When a Ti dopant on an In site adjacent to a Zn dopant on an In site (Ti_In–Zn_In) in cubic In₂O₃ (charge state 0, on the In site with 6 O neighbors at 2.18 Å and the In site with 6 O neighbors at 2.13–2.23 Å) is calculated with r2SCAN meta-GGA (remark: such values missed their lab check, which had only other elements), the initial-state shift in In 3d core-electron binding energy (ΔCEBE) from its perfect-crystal value, for a single atom 2.8 Å from the defect center is 0.09 eV, the initial-state shift in In 3d core-electron binding energy (ΔCEBE) from its perfect-crystal value, for a single atom 2.9 Å from the defect center is 0.10 eV, the initial-state shift in In 3d core-electron binding energy (ΔCEBE) from its perfect-crystal value, for a single atom 3.8 Å from the defect center is 0.00 eV, the initial-state shift in In 3d core-electron binding energy (ΔCEBE) from its perfect-crystal value, for a single atom 4.5 Å from the defect center is -0.06 eV and the initial-state shift in In 3d core-electron binding energy (ΔCEBE) from its perfect-crystal value, for a single atom 5.4 Å from the defect center is -0.09 eV.
When B on Al's site next to Y on Al's site in wurtzite AlN (space group P63mc) (charge -1, spin 1/2, about Cs symmetry, nucleus: N with 1 B at 1.59 Å and 3 Al at 1.91 to 1.92 Å, 1.59 Å from the atom with the most spin, mean of 2 alike) is calculated with HSE06 hybrid DFT, the site-projected net spin of p character (PAW sphere) is 0.013 electrons.
We ran rev-vdW-DF2 on the band of the symmetric C-H stretch of CH3 bonded to N (4 modes per cell) at the reacting site after the step O-SiMe3* + SiH(NMe2)3 → O-SiH(NMe2)2* + SiMe3(NMe2) (earlier: SiMe3(NMe2) binds at O-H and loses NMe2 as HNMe2) on α-cristobalite SiO2(101) with 4.9 single silanols per nm² (1.6 nm² cell) (remark: the product may have lower forms) and found that its ⟨d⟩ of the stretching bonds is 1.107 Å.
We ran HSE06 on r2SCAN+rVV10 geometries on tin-doped Hf₀.₅Zr₀.₅O₂ in the polar Pca2_1 phase, Sn on 6.25% of cation sites (in-plane cell vectors of the polar phase's (111) plane scaled by +2% biaxial strain, own orientation of lowest energy, one special quasi-random Hf₁₅Zr₁₅Sn₂O₆₄ cell) (remark: not checked against measurements) and found that its highest occupied state relative to that of the polar Pca2_1 film (anion alignment) is 0.00 eV and its CBM relative to the polar Pca21 film's CBM, anion-aligned is 0.00 eV.
We ran PBEsol on rescaled r2SCAN geometries on B trapped at a vacancy of Si in TiSi₂ (space group Cmcm, #63) (lowest in energy of the symmetry-distinct Si sites) (remark: not checked against measurements) and found that its log10 of the vacancy concentration per host atom required to trap 50% of the B at 100 °C is -40.0, its log10 of the vacancy concentration per host atom required to trap 50% of the B at 400 °C is -22.6 and its log10 of the vacancy concentration per host atom required to trap 50% of the B at 800 °C is -14.6.
When the reaction SiH2CH3* → SiHCH3* + H* on Mo/Si-terminated tetragonal MoSi2(110) is calculated with r2SCAN+rVV10//rev-vdW-DF2 (remark: the same calculation in rev-vdW-DF2 missed its lab check), the transition-state energy relative to the adsorbed reactant is 0.20 eV.
When Si–O bond cleavage by HF in the low-k organosilicate cluster model Si(CH₃)(OH)₂-OSiH₃ in aqueous solution (2 additional explicit water molecules, 1 M etchant, associative mechanism) is calculated with ωB97M-V/C-PCM//B3LYP-D4 (remark: this method missed its lab check), the Gibbs energy of activation at 25 °C taken as the largest increase from the reactants or any preceding minimum is 81.2 kJ mol⁻¹ and the base-10 logarithm of the per-bond Eyring rate in s⁻¹ at 25 °C and an etchant concentration of 1 mol L⁻¹ is -1.4.
We ran PW6B95-D3(BJ)//ωB97X-D3(BJ) on the bimolecular gas-phase exchange SiH₂F₂ + BH₃ → SiH₃F + BH₂F (remark: not checked against measurements) and found that its H(products) − H(reactants) at 298 K is -3.4 kJ mol⁻¹.